DFT results

amorphous oxide of In and Ga in the atomic ratio 2:1, In atom (bonded to 6 O at 2.15 to 2.34 Å), defect-free, quenched sample 5 | r²SCAN (remark: such values missed their lab check, which had only other elements; a learned potential made the glass; the sign means little, as η is near 1) | ¹¹⁵In C_Q 149 MHz | EFG asymmetry parameter η 0.92
amorphous oxide of In and Zn in the atomic ratio 1:2, In atom (bonded to 5 O; 3.28 Å from the defect) at an O vacancy (charge 0; the missing O was bonded to 5 Zn; nearest metals Zn at 1.7 Å, Zn at 1.8 Å, Zn at 2.0 Å, Zn at 2.1 Å and Zn at 2.5 Å) | r²SCAN (remark: such values missed their lab check, which had only other elements; a learned potential made the glass; it may ionize in a larger cell) | ¹¹⁵In C_Q -179 MHz | EFG asymmetry parameter η 0.79
amorphous oxide of In and Zn in the atomic ratio 5:1, In atom (bonded to 5 O at 2.09 to 2.20 Å), defect-free, quenched sample 5 | HSE06 on r2SCAN geometries (remark: such values missed their lab check, which had only other elements; a learned potential made the glass) | ¹¹⁵In C_Q 108 MHz
amorphous oxide of In and Ga in the atomic ratio 1:1, In atom (bonded to 6 O; 3.90 Å from the defect) at an O vacancy holding one H (charge -1; as H on metal; the missing O was bonded to 3 In and 1 Ga; nearest metals Ga at 1.7 Å, In at 2.0 Å, In at 2.4 Å, In at 2.7 Å and In at 2.9 Å) | r²SCAN (remark: such values missed their lab check, which had only other elements; a learned potential made the glass; the structure isn't a minimum in HSE06; it may ionize in a larger cell; metals trap two of the electrons, and in HSE06 such forms are almost never as stable as charge +1; the sign means little, as η is near 1) | ¹¹⁵In C_Q -199 MHz | EFG asymmetry parameter η 0.92
amorphous mixed oxide of indium, gallium and zinc in the atomic proportions 2:1:3, In atom (bonded to 6 O; 3.74 Å from the defect) at an O vacancy with one H 2.6 Å away (charge -1; as H on metal; the missing O was bonded to 3 In and 1 Zn; the metals nearest to the vacant site are In at 1.8 Å, Zn at 2.3 Å, In at 2.3 Å, In at 2.6 Å and Zn at 2.8 Å) | LAK on r2SCAN geometries (remark: such values missed their lab check, which had only other elements; a learned potential made the glass; it may ionize in a larger cell; metals trap two of the electrons, and in HSE06 such forms are almost never as stable as charge +1) | ¹¹⁵In C_Q -204 MHz
amorphous oxide of In and Zn in the atomic ratio 2:1, In atom (bonded to 6 O; 3.61 Å from the defect) at an O vacancy with one H 2.8 Å away (charge -1; as H on metal; the missing O was bonded to 3 In; the metals nearest to the vacant site are In at 1.4 Å, Zn at 2.0 Å, Zn at 2.4 Å, In at 2.5 Å and Zn at 3.2 Å) | LAK on r2SCAN geometries (remark: such values missed their lab check, which had only other elements; a learned potential made the glass; the structure isn't a minimum in HSE06; it may ionize in a larger cell; metals trap two of the electrons, and in HSE06 such forms are almost never as stable as charge +1; the sign means little, as η is near 1) | ¹¹⁵In C_Q 162 MHz
amorphous mixed oxide of indium, gallium and zinc in the atomic proportions 3:2:1, In atom (bonded to 4 O; to 5 O without the defect; 2.21 Å from the defect) at an O vacancy (charge +2; the missing O was bonded to 1 In, 1 Ga and 1 Zn; nearest metals Ga at 2.1 Å, Zn at 2.1 Å, In at 2.2 Å, Ga at 3.1 Å and Ga at 3.3 Å) | LAK on r2SCAN geometries (remark: such values missed their lab check, which had only other elements; a learned potential made the glass; the sign means little, as η is near 1) | ¹¹⁵In C_Q -179 MHz
amorphous oxide of In and Zn in the atomic ratio 1:5, In atom (bonded to 5 O; 2.62 Å from the defect) at interstitial H (charge -1; as a hydroxyl; nearest metals Zn at 2.3 Å, Zn at 2.3 Å, Zn at 2.6 Å, In at 2.6 Å and In at 2.6 Å) | r²SCAN (remark: such values missed their lab check, which had only other elements; a learned potential made the glass; metals trap two of the electrons, and in HSE06 such forms are almost never as stable as charge +1) | ¹¹⁵In C_Q 299 MHz | EFG asymmetry parameter η 0.77
amorphous oxide of In and Ga in the atomic ratio 3:1, In atom (bonded to 6 O at 2.14 to 2.23 Å), defect-free, quenched sample 5 | r²SCAN (remark: such values missed their lab check, which had only other elements; a learned potential made the glass; the sign means little, as η is near 1) | ¹¹⁵In C_Q -46 MHz | EFG asymmetry parameter η 0.91
amorphous mixed oxide of indium, gallium and zinc in the atomic proportions 3:1:1, In atom (bonded to 5 O; 3.98 Å from the defect) at an O vacancy with one H 3.9 Å away (charge -1; as H on metal; the missing O was bonded to 2 In and 1 Zn; the metals nearest to the vacant site are Ga at 1.1 Å, Zn at 1.8 Å, Zn at 2.0 Å, In at 3.3 Å and Zn at 3.4 Å) | LAK on r2SCAN geometries (remark: such values missed their lab check, which had only other elements; a learned potential made the glass; it may ionize in a larger cell; metals trap two of the electrons, and in HSE06 such forms are almost never as stable as charge +1; the sign means little, as η is near 1) | ¹¹⁵In C_Q -215 MHz
amorphous mixed oxide of indium, gallium and zinc in the atomic proportions 3:1:2, In atom (bonded to 6 O; 3.99 Å from the defect) at interstitial H (charge -1; as H on metal; nearest metals Zn at 1.6 Å, Zn at 1.8 Å, Zn at 3.0 Å, Zn at 3.6 Å and Ga at 3.7 Å) | HSE06 on r2SCAN geometries (remark: such values missed their lab check, which had only other elements; a learned potential made the glass; usually not the lowest form at this charge; includes a lasting rearrangement of the glass) | ¹¹⁵In C_Q -334 MHz
In₂O₃ in the amorphous phase, In atom (with a share of the trapped electrons; neighbours O at 2.12, 2.19, 2.26, 2.36 and 2.52 Å; nearest metal In at 3.26 Å; 2.86 Å from the defect) at interstitial H (charge -1; as a hydroxyl; nearest metals In at 2.5 Å, In at 2.7 Å, In at 2.9 Å, In at 2.9 Å and In at 3.1 Å) | r²SCAN (remark: such values missed their lab check, which had only other elements; a learned potential made the glass; the structure isn't a minimum in HSE06; it may ionize in a larger cell; metals trap two of the electrons, and in HSE06 such forms are almost never as stable as charge +1) | ¹¹⁵In C_Q -182 MHz | EFG asymmetry parameter η 0.21
amorphous mixed oxide of indium, gallium and zinc in the atomic proportions 10:1:1, In atom (bonded to 6 O; 2.06 Å from the defect) at an O vacancy (charge +2; the missing O was bonded to 4 In; nearest metals In at 2.1 Å, In at 2.2 Å, In at 2.5 Å, In at 2.7 Å and In at 3.0 Å) | HSE06 on r2SCAN geometries (remark: such values missed their lab check, which had only other elements; a learned potential made the glass; includes a lasting rearrangement of the glass) | ¹¹⁵In C_Q 130 MHz
amorphous InGaZnO4 (cooled at 270 K/ps), In atom (bonded to 5 O; 3.22 Å from the defect) at an O vacancy with one H 3.6 Å away (charge -1; as H on metal; the missing O was bonded to 2 In and 1 Ga; the metals nearest to the vacant site are Zn at 1.5 Å, In at 1.9 Å, Zn at 2.1 Å, Zn at 2.6 Å and Ga at 3.0 Å) | LAK on r2SCAN geometries (remark: such values missed their lab check, which had only other elements; a learned potential made the glass; metals trap two of the electrons, and in HSE06 such forms are almost never as stable as charge +1; includes a lasting rearrangement of the glass) | ¹¹⁵In C_Q 171 MHz
amorphous oxide of In and Ga in the atomic ratio 1:5, In atom (bonded to 6 O; 3.74 Å from the defect) at an O vacancy holding two H (charge 0; as two H on metals; the missing O was bonded to 1 In and 2 Ga; nearest metals Ga at 2.0 Å, In at 2.0 Å, Ga at 2.4 Å, Ga at 3.0 Å and Ga at 3.2 Å) | r²SCAN (remark: such values missed their lab check, which had only other elements; a learned potential made the glass; the sign means little, as η is near 1) | ¹¹⁵In C_Q 225 MHz | EFG asymmetry parameter η 0.95
amorphous mixed oxide of indium, gallium and zinc in the atomic proportions 2:3:1, In atom (bonded to 5 O at 2.10 to 2.22 Å), defect-free, quenched sample 7 | HSE06 on r2SCAN geometries (remark: such values missed their lab check, which had only other elements; a learned potential made the glass) | ¹¹⁵In C_Q 197 MHz
amorphous In-Zn oxide (In:Zn = 1:1), In atom (bonded to 5 O; 2.28 Å from the defect) at an O vacancy (charge +2; the missing O was bonded to 4 In; nearest metals In at 2.3 Å, In at 2.5 Å, In at 2.7 Å, In at 2.8 Å and Zn at 3.1 Å) | r²SCAN (remark: such values missed their lab check, which had only other elements; a learned potential made the glass; includes a lasting rearrangement of the glass) | ¹¹⁵In C_Q 177 MHz | EFG asymmetry parameter η 0.28
amorphous mixed oxide of indium, gallium and zinc in the atomic proportions 1:1:2, In atom (with a share of the trapped electrons; neighbours O at 2.09, 2.23, 2.23 and 2.42 Å; nearest metal Zn at 2.74 Å; 4.04 Å from the defect) at interstitial H (charge -1; as a hydroxyl; nearest metals Zn at 2.2 Å, In at 2.4 Å, Zn at 2.4 Å, Zn at 2.7 Å and Zn at 3.0 Å) | HSE06 on r2SCAN geometries (remark: such values missed their lab check, which had only other elements; a learned potential made the glass; it may ionize in a larger cell; metals trap two of the electrons, and in HSE06 such forms are almost never as stable as charge +1) | ¹¹⁵In C_Q -194 MHz | EFG asymmetry parameter η 0.44
amorphous oxide of In and Ga in the atomic ratio 1:2, In atom (bonded to 5 O; 3.97 Å from the defect) at interstitial H (charge +1; as a hydroxyl; nearest metals Ga at 2.6 Å, Ga at 2.6 Å, Ga at 2.7 Å, Ga at 3.1 Å and In at 3.3 Å) | HSE06 on r2SCAN geometries (remark: such values missed their lab check, which had only other elements; a learned potential made the glass; includes a lasting rearrangement of the glass) | ¹¹⁵In C_Q 208 MHz
amorphous mixed oxide of indium, gallium and zinc in the atomic proportions 4:1:1, In atom (bonded to 6 O; 3.72 Å from the defect) at interstitial H (charge -1; as H on metal; nearest metals Ga at 1.6 Å, In at 2.8 Å, In at 3.1 Å, In at 3.3 Å and Ga at 3.3 Å) | LAK on r2SCAN geometries (remark: such values missed their lab check, which had only other elements; a learned potential made the glass; usually not the lowest form at this charge) | ¹¹⁵In C_Q -215 MHz